Computed values

| compound | system | method | remark | stable charge state across the a-InGaZn$_4$O$_7$ band gap [e] |
|---|---|---|---|---|
| O vacancy with added F near the amorphous Al$_2$O$_3$/amorphous InGaZn$_4$O$_7$ interface | 0.7 angstroms inside the Al$_2$O$_3$ (amorphous) from interface 1 | HISS | one site in one model; shallow levels aren't counted | 1 |
| Al on Zn's site with added H near the interface of amorphous HfO2 on amorphous InGaZn4O7 | 2.3 Å into the amorphous InGaZn4O7 from interface 1 | hybrid DFT (HSE06) | one site in one model; shallow levels aren't counted | 2 |